First-principles data

* PtCoO2 (platinum cobalt oxide) (R-3m), delafossite, uniaxial stress state, pulled along [10-10], other stress components fully relaxed: r2SCAN distance between the Co-O neighbours that the load stretches most (at 0% tensile strain) 1.896 Å, distance between the Co-O neighbours that the load stretches most (at 1% tensile strain) 1.903 Å, distance between the Co-O neighbours that the load stretches most (at 2.5% tensile strain) 1.914 Å, distance between the Co-O neighbours that the load stretches most (at 5% tensile strain) 1.935 Å, distance between the Co-O neighbours that the load stretches most (at 7.5% tensile strain) 1.960 Å, distance between the Co-O neighbours that the load stretches most (at 10% tensile strain) 1.988 Å